1. (101)-oriented alpha-cristobalite SiO<sub>2</sub> with a silanol number of 4.9 OH/nm2 (all single silanols), reaction O-H* + Si(OMe)4 + H2O → O-Si(OMe)3* + MeOH + H2O (first ligand exchange), cell area 1.63 nm²: RPBE//r2SCAN+rVV10 (remark: r2SCAN+rVV10 missed its lab check on barriers; the saddle covers only part of the step) reaction barrier with respect to the adsorbed initial state 1.47 eV, E<sub>TS</sub> relative to the separated reactants 1.14 eV, reverse barrier from the adsorbed products 1.59 eV
2. β-Si<sub>3</sub>N<sub>4</sub>(0001) surface with 6.0 OH groups and 6.0 NH groups per nm², etch step (*N)Si(OH)3 + H2O(g) + H2O(g) → *NH + H2O(g) + Si(OH)4(g) (H2O breaking the last Si-N back bond, with a second H2O as the proton's relay; once the site has reacted with 2 H2O), cell area 1.50 nm²: HSE06-D3(BJ)//r2SCAN+rVV10 (remark: r2SCAN+rVV10 missed its lab check on barriers; a higher saddle may lie on the way; the reference surface relaxed to a lower form; the surface is metastable, as it has a lower form) activation energy E<sub>a</sub> with respect to the adsorbed reactant state 2.06 eV, barrier height relative to the separated reactants 0.94 eV, reverse barrier from the adsorbed products 2.40 eV
3. otherwise H-saturated Ge(110), reaction In(CH3)3(g) → In(CH3)2* + CH3* (dissociative adsorption) at two bonded surface atoms (bare Ge and bare Ge), 1.36 nm² supercell: HSE06-D3(BJ)//r2SCAN+rVV10 with a ωB97M-V cluster correction (remark: r2SCAN+rVV10 missed its lab check on barriers) energy barrier measured from the adsorbed state 0.17 eV, transition state energy with respect to the isolated reactants -0.62 eV, reverse activation energy 1.98 eV, E<sub>a</sub>,overall (largest energy increase from any state to a later one) 0.17 eV
4. Si(100)-(2×1), with one Br on each dimer atom, etch step (*Si)2(*SiBr)SiBr + HF(g) → (*Si)2SiBrF + *SiHBr (HF breaking the Si-Si dimer bond), 1.18 nm² cell: HSE06-D3(BJ)//r2SCAN+rVV10 (remark: r2SCAN+rVV10 missed its lab check on barriers) activation energy E<sub>a</sub> with respect to the adsorbed reactant state 2.00 eV, barrier height relative to the separated reactants 1.88 eV, reverse activation energy 1.98 eV, overall activation barrier ΔE‡ (largest uphill difference between any state and a subsequent one) 2.00 eV
5. surface-fluorinated monoclinic ZrO<sub>2</sub>(-111) (F coverage: 18.0 atoms/nm²), ligand transfer F* + NbCl5 → Cl* + NbFCl4, which hands Cl to a top Zr atom (originally bonded to 5 F and 3 O), 1.33 nm² supercell: rev-vdW-DF2//r2SCAN+rVV10 (remark: r2SCAN+rVV10 missed its lab check on barriers; a higher saddle may lie on the way; the starting site has a lower form; the surface is metastable, as it has a lower form) energy barrier from the adsorbed state 0.50 eV, TS energy relative to separated reactants -0.07 eV, reverse barrier from the adsorbed products 0.03 eV
6. a-Al<sub>2</sub>O<sub>3</sub> surface, no adsorbates, ligand transfer O* + PCl3 → O-PCl2* + Cl*, which hands Cl to a top Al atom (originally bonded to 3 O), 1.11 nm² supercell: r2SCAN+rVV10 (remark: not checked against measurements; no saddle was found; one patch of a glass that a learned potential made; the barrier from the intact adsorbed state is unknown) activation barrier relative to the initial state 0.00 eV
7. (10-10)-oriented AlN surface, otherwise free of adsorbates, reaction GaCl2* → GaCl* + Cl* (decomposition of an adsorbed fragment; the group's Cl moves to a surface Al atom that is three or more bonds from its site, and its Ga atom bonds to a surface N atom that is two bonds from its site) at two bonded surface atoms (Al-H and N-GaCl2), cell area 1.23 nm²: HSE06-D3(BJ)//r2SCAN+rVV10 (remark: r2SCAN+rVV10 missed its lab check on barriers; the surface rearranged as it relaxed) activation barrier from the start of the path 0.18 eV, reverse activation energy 0.01 eV
8. clean cation-polar (A) GaAs(111)-2×2 surface, reaction GaCl3(g) → GaCl2* + Cl* (dissociative adsorption; GaCl2 goes to the As atom and Cl to the Ga atom) at two bonded surface atoms (bare Ga and bare As), 1.66 nm² supercell: RPBE//r2SCAN+rVV10 (remark: r2SCAN+rVV10 missed its lab check on barriers) energy barrier measured from the adsorbed state 0.19 eV, transition state energy with respect to the isolated reactants -0.41 eV